Computed values

Within PBEsol on HSE06 geometries, a N–Zr defect pair (Nᵢ–Zr_Al) in aluminium nitride (charge -1, spin 1/2, about C1 symmetry, nucleus: Al with 4 N at 1.78 to 1.92 Å, 1.78 Å from the atom with the most spin) (remark: this charge is never the stable one; the isotropic part lacks core polarization) is found to have an isotropic ²⁷Al hyperfine coupling a of -7.02 MHz and an axial ²⁷Al hyperfine coupling b (A∥ = a + 2b) of 1.27 MHz.